DFT results

a-Hf<sub>0.8</sub>Ho<sub>0.2</sub>O<sub>1.63</sub>N<sub>0.18</sub> on GaN
functional: r²SCAN
remark: a learned potential made the glass
insulator density: 8.97 g/cm³
insulator's optical permittivity: 4.31

amorphous TaYO4 on 4H-SiC
functional: r²SCAN
remark: a learned potential made the glass
insulator density: 6.55 g/cm³
insulator's optical permittivity: 3.91

amorphous Al0.5Sc0.5O0.91N0.39 on GaN
functional: r²SCAN
remark: a learned potential made the glass
insulator density: 3.29 g/cm³
insulator's optical permittivity: 4.01

a-Mg<sub>0.7</sub>Sc<sub>0.3</sub>O<sub>1.15</sub> on GaN
functional: r²SCAN
remark: a learned potential made the glass
insulator density: 3.20 g/cm³
insulator's optical permittivity: 3.33

amorphous Ta2O5 on 4H-SiC
functional: r²SCAN
remark: a learned potential made the glass
insulator density: 6.86 g/cm³
insulator's optical permittivity: 3.91

a-Si<sub>0.7</sub>Ta<sub>0.3</sub>O<sub>1.84</sub>N<sub>0.2</sub> on 4H-SiC
functional: r²SCAN
remark: a learned potential made the glass
insulator density: 3.90 g/cm³
insulator's optical permittivity: 2.78

amorphous Al0.6Si0.4N1.13 on 4H-SiC
functional: r²SCAN
remark: a learned potential made the glass
insulator density: 2.85 g/cm³
insulator's optical permittivity: 4.01

a-Ca<sub>0.9</sub>B<sub>0.1</sub>O<sub>1.05</sub> on GaN
functional: r²SCAN
remark: a learned potential made the glass
insulator density: 2.69 g/cm³
insulator's optical permittivity: 3.04

amorphous Al0.7Mg0.3O1.35 on GaN
functional: r²SCAN
remark: a learned potential made the glass
insulator density: 2.82 g/cm³
insulator's optical permittivity: 2.63

a-Y<sub>0.7</sub>In<sub>0.3</sub>O<sub>1.5</sub> on 4H-SiC
functional: r²SCAN
remark: a learned potential made the glass
insulator density: 5.41 g/cm³
insulator's optical permittivity: 3.84

amorphous Hf0.6La0.4O1.54N0.17 on GaN
functional: r²SCAN
remark: a learned potential made the glass
insulator density: 7.91 g/cm³
insulator's optical permittivity: 4.41

a-Ta<sub>0.8</sub>Ti<sub>0.2</sub>O<sub>2.4</sub> on 4H-SiC
functional: r²SCAN
remark: a learned potential made the glass
insulator density: 6.13 g/cm³
insulator's optical permittivity: 3.99

a-AlDyO<sub>3</sub> on GaN
functional: r²SCAN
remark: a learned potential made the glass
insulator density: 5.96 g/cm³
insulator's optical permittivity: 3.27

a-Ti<sub>0.9</sub>Al<sub>0.1</sub>O<sub>1.95</sub> on GaN
functional: r²SCAN
remark: a learned potential made the glass
insulator density: 3.34 g/cm³
insulator's optical permittivity: 4.57

amorphous P2Sr2O7 on 4H-SiC
functional: r²SCAN
remark: a learned potential made the glass
insulator density: 3.34 g/cm³
insulator's optical permittivity: 2.42

a-Al<sub>0.8</sub>Ga<sub>0.2</sub>O<sub>1.5</sub> on GaN
functional: r²SCAN
remark: a learned potential made the glass
insulator density: 3.29 g/cm³
insulator's optical permittivity: 2.74